Task: estimate the r²SCAN with HSE06 band edges result for a missing Cu atom in BaCu$_{2}$GeS$_{4}$ [P3$_{1}$21].
Answer: transition level above valence band (0/-1) 0.10 eV and transition level below conduction band (0/-1) 2.29 eV